First-principles data

Task: estimate the r²SCAN+rVV10 result for (0001)-oriented WZ GaN between two shorted LaNiO3(001) electrodes terminated by LaO planes (8 cation planes thick, cubic perovskite LaNiO3 strained to fit the film, single domain, at the interface that the polarization points away from) (remark: not checked against measurements; an electrode reconstructed; an interface reacted).
Answer: 2D density of Ga(film)···La(electrode) close contacts 20.5 per nm², minimum Ga(film)–La(electrode) interatomic distance d_min 3.31 Å and average length of interfacial contacts between Ga atoms of the film and La atoms of the electrode 3.61 Å